| crystal | case | theory | remark | result |
|---|---|---|---|---|
| In-Zn-O in the amorphous phase (In:Zn at. ratio 1:1) | O atom (bonded to 3 In and 1 Zn; 3.45 Å from the defect) at an O vacancy (charge +2; the missing O was bonded to 2 In and 2 Zn; nearest metals In at 2.2 Å, Zn at 2.3 Å, Zn at 2.5 Å, In at 2.7 Å and Zn at 2.9 Å) | HSE06 on r2SCAN geometries | such values missed their lab check; a learned potential made the glass; includes a lasting rearrangement of the glass | NQCC C_Q for ¹⁷O -1.06 MHz |
| non-crystalline In–Ga–Zn oxide with [In]:[Ga]:[Zn] = 5:1:3 | O atom (neighbours Zn at 1.91 Å (which has 4 O), In at 2.08 Å (5 O), Zn at 2.21 Å (4 O), In at 2.25 Å (6 O); 2.56 Å from the defect) at an O vacancy holding one H (charge -1; as H on metal; the missing O was bonded to 3 In and 1 Zn; nearest metals In at 1.6 Å, In at 2.0 Å, Zn at 2.1 Å, In at 2.7 Å and In at 3.4 Å) | r²SCAN | such values missed their lab check; a learned potential made the glass; it may ionize in a larger cell; metals trap two of the electrons, and in HSE06 such forms are almost never as stable as charge +1; the sign means little, as η is near 1 | NQCC C_Q for ¹⁷O -4.57 MHz; electric field gradient asymmetry parameter 1 |
| amorphous In2O3 (a-In2O3) | O atom (bonded to 4 In at 2.15 to 2.23 Å), defect-free, melt-quenched sample 6 | r2SCAN with semicore states | such values missed their lab check; a learned potential made the glass | NQCC C_Q for ¹⁷O 1.27 MHz |
| non-crystalline In–Ga–Zn oxide with [In]:[Ga]:[Zn] = 2:1:2 | O atom (bonded to 1 Ga and 3 Zn; 2.99 Å from the defect) at an O vacancy with one H 3.2 Å away (charge -1; as H on metal; the missing O was bonded to 1 In, 1 Ga and 2 Zn; the metals nearest to the vacant site are Ga at 1.5 Å, In at 1.9 Å, Zn at 2.2 Å, In at 3.0 Å and In at 3.6 Å) | r²SCAN | such values missed their lab check; a learned potential made the glass; metals trap two of the electrons, and in HSE06 such forms are almost never as stable as charge +1 | NQCC C_Q for ¹⁷O -3.89 MHz; electric field gradient asymmetry parameter 0.68 |